Simulation summary

* P21/c monoclinic phase of Hf₀.₅Zr₀.₅O₂ with Be dopants at 3.12% of cation sites and charge-neutralizing O vacancies at 1.56% of sites, Zr₁₆Hf₁₅BeO₆₃ SQS supercell, one configuration, matched to the polar phase's (111) plane at -2% biaxial strain, own lowest-energy orientation: r²SCAN+rVV10 (remark: the monoclinic phase is strongly distorted) mean of the two in-plane normal stresses (positive in tension) -1.9 GPa
* P42/nmc tetragonal HfO₂ containing 6.25% lanthanum and 6.25% niobium on the metal sites, Hf₂₈La₂Nb₂O₆₄ SQS supercell, one configuration, matched to the polar phase's (001) plane at 0% biaxial strain, own lowest-energy orientation: r²SCAN+rVV10 (remark: the tetragonal cell is distorted, and is tetragonal only on average) mean of the two in-plane normal stresses (positive in tension) -0.3 GPa